First-principles data

fluorine substituting for oxygen in amorphous indium gallium zinc oxide (In:Ga:Zn = 5:1:3), O site with d(O–Ga) = 1.79 Å, d(O–Zn) = 1.88 Å, d(O–In) = 2.10 Å in the defect-free cell / r²SCAN (remark: a learned potential made the glass; not checked against measurements; one site in one model) / V_O filling energy per ½F2 (charge 0 vacant, +1 occupied, εF at the CBM, negative if energy is released) -4.91 eV / V_O filling energy per ½F2 (charge +2 vacant, +1 occupied, εF at the CBM, negative if energy is released) -3.84 eV
HZO (HfZrO4) (P2_1), B at the O position (B_O), ordered alloy structure, 2a position with a local environment of 2 Zr, 1 Hf and 1 O, site–neighbour distances averaging 2.21 Å / r²SCAN / number of unpaired electrons (q = +3) 0.0 / number of unpaired electrons (q = +2) 1 / number of unpaired electrons (q = +1) 0.0 / number of unpaired electrons (q = 0) 1 / number of unpaired electrons (q = -1) 0.0 / number of unpaired electrons (q = -3) 0.0
alpha-silicon nitride, B interstitial (B_i) / r²SCAN (remark: the guest may have taken a host atom's site) / distance between B and its nearest neighbor N in the +1 charge state 1.49 angstrom
gaseous As(NMe2)⁻, doublet, anion of: (dimethylamido)arsenic / ωB97X-D3(BJ) / distance between As and N 1.881 angstrom
unsupported 3-cation-layer (111) slab cleaved from ferroelectric o-ZrO2 (Pca21), polar axis: c, adsorbed H2O: 4 per face, cell area: 46 Å² / r2SCAN+rVV10 (remark: not checked against measurements; includes the effect of the field from its faces' net charge) / half the slab's total excess 2D stress along the 7.17 Å lattice vector (tensile positive) -0.23 N/m / excess stress per surface transverse to the 7.17 Å cell edge (positive values tensile) 0.06 N/m / absolute in-plane excess shear stress per surface parallel to the 7.17 Å cell edge 0.39 N/m
wurtzite gallium nitride, vacancy–Ca complex (v_N–Ca_Ga), N↑ − N↓ equivalent to 1 μB at q = +1 and 0 μB at q = 0 / HSE06 (remark: from an extrapolated curve; such barriers missed their lab check, and real ones can be far lower) / classical hole capture barrier at charge 0 from the configuration coordinate diagram 0.00 eV
pristine Ru(10-10), H2 adsorbed, 0.92 nm² surface unit cell, gas-phase pressure of 10 Pa / transition-state theory on optB88-vdW//r2SCAN+rVV10 (remark: not checked against measurements; its electronic state is in doubt; r2SCAN+rVV10's magnetism here may be an artefact; the adsorbed molecule has a nearly broken bond) / log10(θ) at adsorption-desorption equilibrium for the intact molecule, 250 °C, reactions ignored -4.8
NiAl(110) (clean surface), surface Ni atom (bonded to 6 Al and 4 Ni, and to Sn of the adsorbate; 0.2 Å below the adsorbate-free surface's top heavy atom) beside reacted SnCl4 (split into Cl3Sn (on Al and Ni) and Cl (on Al and Ni)), areal coverage of 1.08 per square nanometer / PBEsol ΔSCF on r2SCAN+rVV10 geometries (remark: its lab check passed, but had no case like this; other products may be lower) / Fermi-referenced Ni 2p3/2 XPS binding energy calibrated to a single measured peak 853.02 eV / XPS chemical shift of Ni 2p3/2 from the substrate component 0.15 eV
silicon carbide (SiC) (P6_3mc), H_i at the 30° Si-core Shockley partial in the basal plane, 4H polytype, Burgers vector 1/3⟨1-100⟩, line along ⟨11-20⟩, glide plane (0001), core structure: glide set, with its core atoms paired along the line, one defect per 12.3 Å of line / r²SCAN (remark: not checked against measurements) / (+1/-1) transition level above the bulk valence band maximum for the defect at the dislocation core 1.99 eV / (+1/-1) transition level above the bulk valence band maximum for the defect in bulk material 1.35 eV
a 6-layer stack of MoS2 in AbA BcB AbA BcB AbA BcB stacking, sites lettered from the bottom, anions in capitals / rev-vdW-DF2 with spin-orbit coupling (remark: not checked against measurements) / electrostatic potential offset of layer 2 relative to layer 1 (averaged over each layer's atoms, layers labelled from the bottom) -51.4 mV / electrostatic potential offset of layer 3 relative to layer 2 (averaged over each layer's atoms, layers labelled from the bottom) 60.6 mV / electrostatic potential offset of layer 4 relative to layer 3 (averaged over each layer's atoms, layers labelled from the bottom) -60.6 mV / electrostatic potential offset of layer 5 relative to layer 4 (averaged over each layer's atoms, layers labelled from the bottom) 60.4 mV / electrostatic potential offset of layer 6 relative to layer 5 (averaged over each layer's atoms, layers labelled from the bottom) -70.4 mV
amorphous InGaZnO4 (cooled at 270 K/ps), O atom (neighbours Zn at 1.85 Å (which has 4 O), Ga at 2.05 Å (6 O), In at 2.07 Å (6 O), Zn at 2.10 Å (6 O); H at 2.22 Å; 2.22 Å from the defect) at interstitial H (charge -1; as H on metal; nearest metals Ga at 1.5 Å, Zn at 2.5 Å, In at 2.6 Å, Zn at 2.9 Å and In at 3.3 Å) / LAK ΔSCF on r2SCAN geometries (remark: not checked against measurements; a learned potential made the glass; usually not the lowest form at this charge; without the cell's charged background, about 0.2 eV higher per unit of positive charge) / O 1s chemical shift in binding energy, referenced to the average of all O sites in the defect-free film -0.60 eV
aqueous half-reaction [Ru(NH3)6]³⁺ + e⁻ ⇌ [Ru(NH3)6]²⁺ / PBE0-D3(BJ)/SMD//B3LYP-D4 with no outer waters and a literature proton hydration energy (remark: the same calculation in ωB97M-V/SMD missed its lab check; the method's mean absolute error on like measurements is 0.38 V) / standard electrode potential vs SHE 0.07 V
NiSi2 (Fm-3m), free-standing 1.66 nm diameter [100] nanowire, 90 atoms per repeat, as Ni30Si60 / PBEsol on rescaled r2SCAN geometries / N(EF) 0.377 states/(eV atom)
aqueous [ReO4]⁻, tetrahedral, singlet / B3LYP-D4/C-PCM with no outer waters / ZPVE 31.3 kJ mol⁻¹ / harmonic wavenumber of the symmetric Re–ligand stretch 987 1/cm / number of atoms coordinated to Re 4
*Al(C2H5)F2 → *Al(C2H5)F + *F on the Al/Ir-terminated IrAl(110) facet / r2SCAN+rVV10//rev-vdW-DF2 (remark: the same calculation in rev-vdW-DF2 missed its lab check) / ETS − EIS, with the adsorbed reactant as initial state 0.79 eV / TS energy vs. gas-phase reactant -1.61 eV
amorphous In3GaZn2O8 capped with amorphous Al2O3, O atom (bonded to 2 Al at 1.87 to 1.94 Å, 1 Zn at 2.04 Å and 1 In at 2.35 Å; 0.2 Å into the amorphous In3GaZn2O8 from the interface) in a stack / HSE06 ΔSCF (remark: atoms' shifts narrowly missed their lab check; one small model of the interface) / ΔEB(O 1s) referenced to the average line position inside the a-In3GaZn2O8 layer 0.92 eV
baddeleyite-type hafnium oxide, W at the Hf position (W_Hf), N↑ − N↓ equivalent to 2 μB at q = 0 and 3 μB at q = -1 / HISS (remark: a lower electronic state was found; such barriers missed their lab check, and real ones can be far lower) / electron capture barrier Eb (classical, CCD, initial charge state q = 0) 0.04 eV / activation barrier for capture of an electron at charge 0, Marcus model 0.03 eV
Mo(OH)Cl4* → MoOCl4* + H* on the Si-terminated (10-11) surface of hexagonal MoSi2 / optB88-vdW//rev-vdW-DF2 (remark: this method puts whole depositions too far uphill; the surface itself rearranges) / reaction energy with each species adsorbed separately -0.48 eV
*CCHCHCHCCHCH2CO → *CCHCHCHCCCH2CO + *H over Rh(211) / rev-vdW-DF2 (remark: this method missed its lab check) / ETS − EIS, with the adsorbed reactant as initial state 0.56 eV
cadmium sulfide (CdS) (P6_3mc), I substituting for S at the I2 intrinsic stacking fault on (0001), in the q = +1 charge state / r²SCAN (remark: not checked against measurements) / dopant segregation energy at the site closest to the fault plane, taken from the side of the polar fault with the lower dopant energy, negative values meaning segregation is favored 0.009 eV / minimum segregation energy over sites near the planar fault, for the side of the polar fault on which the defect has the lower energy, negative if bound to the fault -0.001 eV
pristine W(110), reaction HfCp(NMe2)3 → C11H22HfN3* + H* (by C-H scission; HfCp(NMe2)3 = (cyclopentadienyl)tris(dimethylamido)hafnium) at a full inhibitor layer of ethanethiol (bound by EtSH → C2H5S* + ½ H2; 6.1 per nm²), 1.48 nm² surface unit cell, gas-phase pressure of 10 Pa / transition-state theory on rev-vdW-DF2//r2SCAN+rVV10 (remark: not checked against measurements; a product has no bond to the surface, and might desorb; an unconfirmed saddle; with estimated vibrations) / base-10 logarithm of the per-site net rate in s⁻¹ at 150 °C, assuming no competing reactions -36.2 / base-10 logarithm of the per-site net rate in s⁻¹ at 250 °C, assuming no competing reactions -30.6 / base-10 logarithm of the per-site net rate in s⁻¹ at 350 °C, assuming no competing reactions -26.8
amorphous SiO2 surface bearing 4.1 OH per square nanometre, etch step (*O)2SiF(OH) + HF(g) + HF(g) → (*O)2SiF2 + HF(g) + H2O(g) (HF replacing OH, with a second HF as the proton's relay), initial first coordination shell of one Si: F at 1.59 Å and O at 1.59, 1.61, 1.63 Å, in-plane cell area 1.45 nm² / transition-state theory on ωB97M-V//r2SCAN+rVV10 (remark: r2SCAN+rVV10 missed its lab check on barriers; one patch of a glass that a learned potential made; one site of one small amorphous model; the products lie above the transition state; the reference surface relaxed to a lower form; the surface is metastable, as it has a lower form) / log10 k (k in s⁻¹) at 25 °C, starting from the adsorbed state 0.7 / log10 k (k in s⁻¹) at 250 °C, starting from the adsorbed state 5.4 / log10 k (k in s⁻¹) at 600 °C, starting from the adsorbed state 7.9
ZrCl6²⁻ ion in water solution, octahedral structure, 2S + 1 = 1 / ωB97M-V/SMD//B3LYP-D4 with no outer waters / HOMO level -9.668 eV / LUMO energy (may be a diffuse state) 0.441 eV / continuum solvation free energy ΔG_solv -652.2 kJ mol⁻¹ / magnitude of the dipole moment with the center of mass as origin 0.01 D
bare, unpassivated (001) surface of the C54 polymorph of TiSi2, F atom (bonded to C, and to Ti of the surface; F-C 1.33 Å, F-surface Ti 2.41 Å) of intact adsorbed hexafluorobutadiene, areal coverage of 0.64 per square nanometer / r2SCAN ΔSCF on r2SCAN+rVV10 geometries (remark: its lab check passed, but had no case like this; the thin slab distorts; the surface is metastable, as it has a lower form; at best metastable, as a reacted form is lower) / Fermi-referenced F 1s XPS binding energy calibrated to a single measured peak 689.19 eV